First-principles data

According to r2SCAN meta-GGA, W2CaO6 (Pmn2_1) has a first-neighbor distance r(W–O) of 1.93 Å and a first-neighbor distance r(Ca–O) of 2.48 Å.
According to r²SCAN+rVV10, Au3F8 (P2_1/c) has a first-neighbor distance r(Au–F) of 1.91 Å.
According to r2SCAN meta-GGA, FeN2 (Pnnm) has a nearest-neighbour N–N distance of 1.33 Å and a first-neighbor distance r(Fe–N) of 1.96 Å.
According to r2SCAN meta-GGA, 2H-zinc monosulfide has a first-neighbor distance r(Zn–S) of 2.33 Å.
According to r²SCAN+rVV10, La8CN3 (C2/m) has a first-neighbor distance r(La–N) of 2.56 Å and a first-neighbor distance r(La–C) of 2.58 Å.
At the r²SCAN+rVV10 level, In2ZnSeS3 (P2/m) shows a first-neighbor distance r(Zn–S) of 2.33 Å, a first-neighbor distance r(Zn–Se) of 2.42 Å and a first-neighbor distance r(In–S) of 2.45 Å.
At the r2SCAN meta-GGA level, Mg2Te3O8 (C2/c) shows a first-neighbor distance r(Te–O) of 1.87 Å and a first-neighbor distance r(Mg–O) of 2.03 Å.
At the r2SCAN meta-GGA level, InSr3Ba (P2_1/c) shows a first-neighbor distance r(Sr–In) of 3.37 Å and a first-neighbor distance r(Ba–In) of 3.67 Å.
At the r2SCAN meta-GGA level, β-BBO (barium metaborate) shows a first-neighbor distance r(B–O) of 1.32 Å and a first-neighbor distance r(Ba–O) of 2.63 Å.
According to r²SCAN+U, Ni2FeO4 (Fd-3m) has a first-neighbor distance r(Fe–O) of 1.90 Å and a first-neighbor distance r(Ni–O) of 2.00 Å.
At the r2SCAN meta-GGA level, Pd7Se4 (P2_12_12) shows a first-neighbor distance r(Pd–Se) of 2.41 Å.
According to r²SCAN+rVV10, IrF5 (iridium(V) fluoride) (C2/c) has a first-neighbor distance r(Ir–F) of 1.85 Å.
According to r²SCAN+rVV10, MoTa2S6 (Cm) has a first-neighbor distance r(Mo–S) of 2.43 Å and a first-neighbor distance r(Ta–S) of 2.45 Å.
According to r2SCAN meta-GGA, Sc3Se4 (Cmmm) has a first-neighbor distance r(Sc–Se) of 2.68 Å.
According to r²SCAN+rVV10, Pb4BiO8P (P-1) has a first-neighbor distance r(P–O) of 1.54 Å, a first-neighbor distance r(Bi–O) of 2.07 Å and a first-neighbor distance r(Pb–O) of 2.20 Å.
At the r2SCAN meta-GGA level, Al2CoMn2B2 (Cmmm) shows a nearest-neighbour B–B distance of 1.77 Å, a first-neighbor distance r(Mn–B) of 2.16 Å, a first-neighbor distance r(Al–B) of 2.33 Å and a first-neighbor distance r(Co–Al) of 2.47 Å.
At the r²SCAN+rVV10 level, ordered MoSe0.5S1.5 (P3m1) shows a first-neighbor distance r(Mo–S) of 2.40 Å and a first-neighbor distance r(Mo–Se) of 2.52 Å.
According to r²SCAN+rVV10, GdO2H2I (P2_1/m) has a first-neighbor distance r(O–H) of 0.97 Å, a first-neighbor distance r(Gd–O) of 2.35 Å and a first-neighbor distance r(H–I) of 2.85 Å.
According to r2SCAN meta-GGA, orthorhombic silver indium disulfide has a first-neighbor distance r(In–S) of 2.47 Å and a first-neighbor distance r(Ag–S) of 2.55 Å.
At the r²SCAN+rVV10 level, In7S10 (R32) shows a first-neighbor distance r(In–S) of 2.40 Å.
According to r2SCAN meta-GGA, BeGeP2 (I-42d) has a first-neighbor distance r(Be–P) of 2.17 Å and a first-neighbor distance r(Ge–P) of 2.33 Å.
According to r²SCAN+rVV10, Tb2SiCl2 (P-3m1) has a first-neighbor distance r(Tb–Cl) of 2.81 Å and a first-neighbor distance r(Tb–Si) of 2.85 Å.
According to r²SCAN+U+rVV10, O1-NiO2 (P-3m1) has a first-neighbor distance r(Ni–O) of 1.86 Å.
According to r²SCAN+rVV10, CrGeSe4 (C2/m) has a first-neighbor distance r(Cr–Se) of 2.49 Å and a first-neighbor distance r(Ge–Se) of 2.54 Å.